DFT results

According to DFT-r2SCAN, a Zn atom (bonded to 4 O; 1.85 Å from the defect) at an O vacancy (charge 0; the missing O was bonded to 1 In, 1 Ga and 1 Zn; nearest metals Ga at 1.6 Å, In at 1.8 Å, Zn at 1.9 Å, Zn at 3.1 Å and Zn at 3.1 Å) in reduced-density amorphous InGaZnO$_{4}$ (ρ = 5.53 g cm⁻³) (remark: such values missed their lab check; a learned potential made the glass; includes a lasting rearrangement of the glass) has a quadrupole coupling C_Q of ⁶⁷Zn of -11.6 MHz and a field-gradient asymmetry η of 0.49. At the DFT-r2SCAN level, a Zn atom (bonded to 4 O; 2.68 Å from the defect) at interstitial H (charge +1; as a hydroxyl; nearest metals Zn at 2.5 Å, Zn at 2.5 Å, Zn at 2.6 Å, Zn at 2.6 Å and Zn at 2.6 Å) in amorphous ternary oxide containing indium and zinc in a mole ratio of 1 to 3 (remark: such values missed their lab check; a learned potential made the glass; includes a lasting rearrangement of the glass) shows a quadrupole coupling C_Q of ⁶⁷Zn of 18.3 MHz and a field-gradient asymmetry η of 0.74. According to LAK on r²SCAN geometries, a Zn atom (bonded to 4 O; 3.63 Å from the defect) at an O vacancy holding one H (charge -1; as H on metal; the missing O was bonded to 4 Zn; nearest metals Zn at 1.9 Å, Zn at 2.1 Å, Zn at 2.1 Å, Zn at 2.8 Å and Zn at 3.0 Å) in amorphous 1:1:4 indium-gallium-zinc oxide (remark: such values missed their lab check; a learned potential made the glass; it may ionize in a larger cell; metals trap two of the electrons, and in HSE06 such forms are almost never as stable as charge +1) has a quadrupole coupling C_Q of ⁶⁷Zn of 10.1 MHz. According to HSE06 on r²SCAN geometries, a Zn atom (bonded to 3 O; to 4 O without the defect; 1.73 Å from the defect) at an O vacancy (charge 0; the missing O was bonded to 1 Ga and 2 Zn; nearest metals Ga at 1.6 Å, Zn at 1.7 Å, Zn at 1.7 Å, Zn at 3.0 Å and Zn at 3.2 Å) in amorphous In-Ga-Zn oxide (In:Ga:Zn = 5:1:3) (remark: such values missed their lab check; a learned potential made the glass; the sign means little, as η is near 1) has a quadrupole coupling C_Q of ⁶⁷Zn of 10.0 MHz. At the HSE06 on r²SCAN geometries level, a Zn atom (bonded to 4 O; to 5 O without the defect; 3.09 Å from the defect) at interstitial H (charge +1; as a hydroxyl; nearest metals Zn at 2.4 Å, Zn at 2.4 Å, Zn at 2.6 Å, Zn at 2.8 Å and Zn at 2.8 Å) in amorphous Ga-Zn oxide (Ga:Zn = 1:5) (remark: such values missed their lab check; a learned potential made the glass; includes a lasting rearrangement of the glass; the sign means little, as η is near 1) shows a quadrupole coupling C_Q of ⁶⁷Zn of -21.6 MHz.